Simulation summary

Formula	Symmetry	System	Theory	Remark	Result
a 6-atom Nb cluster on Rh(111)	-	lowest form found, unreacted with the surface	GGA-PBEsol	the same calculation in r2SCAN+rVV10 missed its lab check; the program warned about an electronic state	Eb/n relative to isolated gas-phase atoms (positive = bound) 7.44 eV
interfacial Pd at coincident Ru(0001)/low-quartz SiO2(0001) (O-terminated)	-	solute coverage 1 atom per 0.82 nm², 13:4 coincidence cell, 13.9° rotation, SiO2 strained -0.9% and -0.9%	GGA-PBEsol	the same calculation in r2SCAN missed its lab check; an idealized interface, with no sites tried inside the SiO2; the fracture surfaces are metastable; the bare oxygen-rich face may have a lower form	Rice-Wang ΔW_sep per solute, solute retained on the cleaved Ru surface (< 0 embrittling) -0.15 eV
the reaction Ni(Me-amd)2* → Ni(CH3NC(CH3)NCH2)(Me-amd)* + H* on Al/Ni-terminated NiAl(110) precovered with 12.2 Al per nm²	-	1.64 nm² cell, Me-amd: N,N'-dimethylacetamidinate	optB88-vdW//rev-vdW-DF2	the same calculation in rev-vdW-DF2 missed its lab check on clean surfaces' barriers; the surface itself rearranges; an adsorbed state may be short-lived	ETS − EIS, with the adsorbed reactant as initial state 1.79 eV
orthorhombic Si2N2O	Cmc2_1	Si-site Sc, lowest-energy structure taken separately for each charge	HSE	not checked against measurements	relaxation volume in charge state -1 with the Fermi level at the valence band maximum 14.8 Å^3; relaxation volume of the defect with charge -1, electron chemical potential at the CBM 5.5 Å^3; sensitivity of the defect formation energy to biaxial tensile strain in the (001) plane, charge state -1, electron chemical potential at the VBM -248 meV/%; linear coefficient of E_f(ε) for uniaxial stress in the [100] direction, ε > 0 in tension, charge state -1, εF at the VBM -139 meV/%
MgO	Fm-3m	Ga on Mg's site next to interstitial H, charge -2, C3v symmetry	HSE06 at r2SCAN's lattice	-	H–Ga bond length at the defect (78-site supercell, single k-point) 1.700 Å
GaAs (gallium arsenide)	-	S-vacancy pair (S_As–V_Ga), total magnetization (μB): 2 for q = 0, 1 for q = -1	r2SCAN + one-dimensional multiphonon theory with HSE06 coupling	the spin is unsure; depends on the cell's size; from an extrapolated curve; near or past the s-wave limit, so it only shows fast capture; such values missed their lab check badly, and real capture can be far faster	direct multiphonon hole capture cross-section at room temperature, charge state -1 1.5e-13 cm²
the reaction CH3C(CH)CH3* → CH3C(C)CH3* + H* on Al-terminated D023-ZrAl3(110)	-	-	rev-vdW-DF2	not checked against measurements	energy of reaction with all species adsorbed separately 0.29 eV
bond-breaking step N2H4* → NH2NH* + H* on iodine-precovered molybdenum (321), 6.3 I nm⁻²	-	supercell area of 1.11 nm²	r2SCAN+rVV10//rev-vdW-DF2	not checked against measurements	energy of reaction with all species adsorbed separately -0.91 eV
amorphous indium zinc oxide with an atomic In:Zn ratio of 1:3	-	Zn atom (neighbours O at 1.92, 1.93, 1.98 and 2.08 Å; nearest metal In at 2.90 Å; 2.21 Å from the defect) at an O vacancy (charge +2; the missing O was bonded to 1 In and 2 Zn; nearest metals Zn at 2.2 Å, In at 2.2 Å, Zn at 2.2 Å, Zn at 2.5 Å and Zn at 2.8 Å)	LAK ΔSCF on r2SCAN geometries	not checked against measurements; a learned potential made the glass; without the cell's charged background, about 0.2 eV higher per unit of positive charge	ΔBE(Zn 2p) relative to the Zn mean in the defect-free film 0.07 eV
S incorporated on the Si sublattice where Si-terminated NiSi2(111) meets Ta-terminated WC-type TaN(0001) in a coincidence lattice	-	solute coverage 1 atom per 0.88 nm², 7:12 coincidence cell, 10.9° rotation, TaN strained -1% and -1%	r²SCAN	not checked against measurements; an idealized interface, with no sites tried inside the TaN; the host has moments that may be an artifact; the conductor would break within itself first	segregation energy at the TaN fracture surface relative to substitutional solute in bulk NiSi2 (negative if favourable) -4.73 eV
CH2CHCH2 adsorbed on Si-terminated IrSi(011) (axes b < a < c) precovered with 15.3 Si per nm²	-	supercell area of 1.57 nm²	RPBE//rev-vdW-DF2	the same calculation in rev-vdW-DF2 missed its lab check on clean surfaces; the surface itself rearranges; an adsorbed state may be short-lived; the layer is metastable	formation energy referenced to gas-phase CH4 and H2 2.83 eV; adsorption energy difference from the bare surface (positive if weaker) -0.09 eV
Ge	-	B-Sb pair (B_Ge–Sb_Ge), lowest-energy structure taken separately for each charge	DD-r2SCAN	-	lowest eigenvalue of the elastic dipole tensor in charge state 0 (positive for lattice expansion) -5.3 eV; middle principal value of the elastic dipole tensor Pij at q = 0 (positive = expands the crystal) -5.3 eV; largest eigenvalue of the defect force-dipole tensor at charge 0 (positive when the defect expands the lattice) -4.1 eV